{"compound": "tetragonal Li5HCl4", "space_group": "I4/mmm, #139", "system": "+2% uniaxial strain along [110]", "method": "r²SCAN", "energy relative to the unstrained cell [meV/atom]": 0.814, "uniaxial stress, positive in tension [GPa]": 0.941}
{"compound": "Sr2CuWO6", "space_group": "I4/m", "system": "+0.75% biaxial strain in the (100) plane", "method": "CHGNet 0.3.0 (machine-learned potential)", "energy relative to the unstrained cell [meV/atom]": 0.701, "mean in-plane stress, positive in tension [GPa]": 1.153}
{"compound": "monoclinic SrCaIrGaO6", "space_group": "Cm, #8", "system": "-1% uniaxial strain along [001]", "method": "SevenNet-l3i5 (machine-learned potential)", "energy relative to the unstrained cell [meV/atom]": 0.698, "uniaxial stress, positive in tension [GPa]": -1.849}
{"compound": "vacancy-ordered double perovskite Rb2SeBr6", "system": "+2.4% uniaxial strain along [111], other dimensions held", "method": "r²SCAN", "energy relative to the unstrained cell [meV/atom]": 1.288, "uniaxial stress, positive in tension [GPa]": 0.558}
{"compound": "CuAu-type NbIr", "system": "-2.4% biaxial strain in the (100) plane", "method": "r²SCAN", "remark": "doubtful", "energy relative to the unstrained cell [meV/atom]": 31.83}
{"compound": "monoclinic C28H16N2", "space_group": "C2/c, #15", "system": "+1.2% shear strain between [010] and [001]", "method": "r²SCAN+D3(BJ)-ATM", "energy relative to the unstrained cell [meV/atom]": 0.010, "shear stress [GPa]": 0.029}
{"compound": "rhombohedral LaAlO3", "system": "+2.4% shear strain between [1-100] and [11-20]", "method": "CHGNet 0.3.0 (machine-learned potential)", "energy relative to the unstrained cell [meV/atom]": 1.472, "shear stress [GPa]": 1.913}
{"compound": "enargite-type Cu3PSe4", "system": "-2% biaxial strain in the (001) plane", "method": "r²SCAN", "energy relative to the unstrained cell [meV/atom]": 7.899, "mean in-plane stress, positive in tension [GPa]": -3.027}
{"compound": "tetragonal BaSr2Ti3O9", "space_group": "P4/mmm, #123", "system": "-0.5% biaxial strain in the (100) plane", "method": "PET-OMAD-S (machine-learned potential)", "energy relative to the unstrained cell [meV/atom]": 0.669, "mean in-plane stress, positive in tension [GPa]": -1.791}
{"compound": "trigonal Sr3RuFe2O9", "space_group": "P-3m1, #164", "system": "+0.5% biaxial strain in the (11-20) plane", "method": "PET-OMat-S (machine-learned potential)", "energy relative to the unstrained cell [meV/atom]": 0.484, "mean in-plane stress, positive in tension [GPa]": 1.231}
{"compound": "tetragonal Mg5PdIn2", "space_group": "I4/mmm, #139", "system": "+0.5% biaxial strain in the (001) plane", "method": "r²SCAN", "energy relative to the unstrained cell [meV/atom]": 0.230, "mean in-plane stress, positive in tension [GPa]": 0.459}
{"compound": "Cu2CdSnTe4", "space_group": "I-42m", "system": "+3% uniaxial strain along [110], other dimensions held", "method": "CHGNet 0.3.0 (machine-learned potential)", "energy relative to the unstrained cell [meV/atom]": 4.570, "uniaxial stress, positive in tension [GPa]": 1.587}
{"compound": "LiNbO3-type ZnSnO3", "space_group": "R3c", "system": "+3.6% uniaxial strain along [1-100], other dimensions held", "method": "PET-OMat-S (machine-learned potential)", "energy relative to the unstrained cell [meV/atom]": 12.68, "uniaxial stress, positive in tension [GPa]": 9.257}
{"compound": "tetragonal LaIrAs", "space_group": "I41md, #109", "system": "-1.5% uniaxial strain along [100]", "method": "MACE-MPA-0 (machine-learned potential)", "energy relative to the unstrained cell [meV/atom]": 1.114, "uniaxial stress, positive in tension [GPa]": -1.075}
{"compound": "vacancy-ordered double perovskite Cs2PtI6", "system": "+1.5% biaxial strain in the (111) plane, other dimensions held", "method": "PET-MAD-S 1.6 (machine-learned potential)", "energy relative to the unstrained cell [meV/atom]": 1.244, "mean in-plane stress, positive in tension [GPa]": 0.302}
{"compound": "monoclinic NiAg2CuO4", "space_group": "P2/m, #10", "system": "-0.5% biaxial strain in the (001) plane", "method": "CHGNet 0.3.0 (machine-learned potential)", "energy relative to the unstrained cell [meV/atom]": 0.209, "mean in-plane stress, positive in tension [GPa]": -0.570}
{"compound": "hexagonal ZnTe", "space_group": "P63mc, #186", "system": "-1% uniaxial strain along [11-20]", "method": "Stillinger-Weber (force field)", "energy relative to the unstrained cell [meV/atom]": 0.483, "uniaxial stress, positive in tension [GPa]": -0.544}
{"compound": "Ba2TlPCl2", "space_group": "P-6m2", "system": "+3% biaxial strain in the (0001) plane", "method": "GGA-PBEsol", "energy relative to the unstrained cell [meV/atom]": 10.16, "mean in-plane stress, positive in tension [GPa]": 1.665}
{"compound": "orthorhombic AgC2N3", "space_group": "Pnma, #62", "system": "+3% biaxial strain in the (001) plane", "method": "SevenNet-l3i5 (machine-learned potential)", "remark": "doubtful: it relaxed to a cell whose proportions differ from the given one's by over 8%", "energy relative to the unstrained cell [meV/atom]": 1.706, "mean in-plane stress, positive in tension [GPa]": 0.543}
{"compound": "monoclinic VTi5C6", "space_group": "C2/m, #12", "system": "+0.75% biaxial strain in the (100) plane", "method": "GFN1-xTB (tight binding)", "energy relative to the unstrained cell [meV/atom]": 1.583, "mean in-plane stress, positive in tension [GPa]": 3.360}
{"compound": "cubic UNi5", "space_group": "F-43m, #216", "system": "+3% biaxial strain in the (001) plane, other dimensions held", "method": "r²SCAN+SOC", "energy relative to the unstrained cell [meV/atom]": 29.49, "mean in-plane stress, positive in tension [GPa]": 11.70}
{"compound": "In3Ga2As3Sb2", "space_group": "Imm2", "system": "+3% uniaxial strain along [010]", "method": "TM", "energy relative to the unstrained cell [meV/atom]": 4.812, "uniaxial stress, positive in tension [GPa]": 1.788}
{"compound": "TiVN2", "space_group": "R-3m", "system": "-2.25% biaxial strain in the (0001) plane, other dimensions held", "method": "GFN1-xTB (tight binding)", "energy relative to the unstrained cell [meV/atom]": 13.46, "mean in-plane stress, positive in tension [GPa]": -13.15}
{"compound": "Sr2Cu2ZrSe5", "space_group": "C2/m", "system": "-1.5% uniaxial strain along [010]", "method": "SevenNet-l3i5 (machine-learned potential)", "energy relative to the unstrained cell [meV/atom]": 1.373, "uniaxial stress, positive in tension [GPa]": -1.222}
{"compound": "triclinic Cu3AgPb2Te6", "space_group": "P1, #1", "system": "-1.5% uniaxial strain along [001]", "method": "SevenNet-0 (machine-learned potential)", "energy relative to the unstrained cell [meV/atom]": 0.120, "uniaxial stress, positive in tension [GPa]": -0.112}
{"compound": "Ag2CeN2", "space_group": "P-3m1", "system": "+2.4% biaxial strain in the (0001) plane", "method": "r²SCAN+D3(BJ)", "energy relative to the unstrained cell [meV/atom]": 9.996, "mean in-plane stress, positive in tension [GPa]": 4.579}
{"compound": "ZrHf4Co", "space_group": "P4/mmm", "system": "+2.4% uniaxial strain along [001]", "method": "SevenNet-l3i5 (machine-learned potential)", "energy relative to the unstrained cell [meV/atom]": 1.926, "uniaxial stress, positive in tension [GPa]": 1.217}
{"compound": "tetragonal ScAuIn5", "space_group": "P4/mmm, #123", "system": "-3% uniaxial strain along [001], other dimensions held", "method": "PET-OMAD-S (machine-learned potential)", "energy relative to the unstrained cell [meV/atom]": 5.696, "uniaxial stress, positive in tension [GPa]": -2.841}
{"compound": "triclinic C8H12N4", "space_group": "P-1, #2", "system": "+2.4% uniaxial strain along [001]", "method": "rVV10", "energy relative to the unstrained cell [meV/atom]": 0.181, "uniaxial stress, positive in tension [GPa]": 0.211}
{"compound": "monoclinic Hf4TeSe3", "space_group": "C2, #5", "system": "-0.8% biaxial strain in the (010) plane", "method": "GGA-PBEsol", "energy relative to the unstrained cell [meV/atom]": 2.034, "mean in-plane stress, positive in tension [GPa]": -1.953}
{"compound": "monoclinic Pb4Sn2S3Se3", "space_group": "Cm, #8", "system": "-1% biaxial strain in the (100) plane", "method": "PET-OMAD-S (machine-learned potential)", "energy relative to the unstrained cell [meV/atom]": 0.892, "mean in-plane stress, positive in tension [GPa]": -0.532}
{"compound": "AuCl3", "space_group": "P21/c", "system": "+3% biaxial strain in the (001) plane", "method": "rev-vdW-DF2", "energy relative to the unstrained cell [meV/atom]": 1.305, "mean in-plane stress, positive in tension [GPa]": 0.359}